We ran PET-MAD-S 1.6 (machine-learned potential) on In2CoNiSn2 (R3m) (+1.6% biaxial strain in the (11-20) plane) and found that its average volume per atom is 19.7 Å³/atom.

We ran GGA-PBEsol on Fe6PtNi (Fm-3m) and found that its max. atomic spin moment m_s is 2.603 μ_B, its modulus of rigidity (Hill average) is 49.74 GPa, its Young's modulus E in the Hill approximation is 134.7 GPa, its elastic stiffness constant C11 is 176.4 GPa, its elastic stiffness constant C12 is 142.9 GPa and its elastic stiffness constant C44 is 98.96 GPa.

When Sc2MnIr2NiAl2 (P-4m2) is calculated with GGA-PBEsol, the incompressibility is 160 GPa.

When Li2HfSSe2 (C2/m) is calculated with DFT-LDA, the computed band gap is 0.79 eV.

We ran r²SCAN on CaLiSb2 (I4/mmm) (on the lattice of CaMgSb2) and found that its density of states N(E) averaged over approximately E_F ± 0.2 eV is 0.715 states/eV per atom.

When CoNiGa2 (P4/mmm) (P4/mmm order with 33% unlike pairs) is calculated with GGA-PBEsol, the density of states N(E) averaged over approximately E_F ± 0.4 eV is 0.520 states/eV per atom and the E − E(P4/mmm order, 11% unlike pairs) is 5.598 meV/atom.

When ScNbO4 (scandium orthoniobate) (Cmmm) is calculated with r²SCAN, the conduction-band effective mass is 0.87 m_e.

We ran HSE on InGa2Al3N6 (P3m1) and found that its ΔE_f is -0.91 eV per atom.